| Formula | Space group | Method | net spin moment [Bohr magnetons per atom] |
|---|---|---|---|
| Pt5Pd2Ni5 | C2/m | r2SCAN | 0.59 |